Simulation summary

With PBEsol, we obtain for ordered Sc₀.₅In₀.₅N in C2/m an E_f of -0.9 eV per atom. With PBE+U, we obtain for F₆NaVZn in P4₂nm an E_f of -3.0 eV per atom.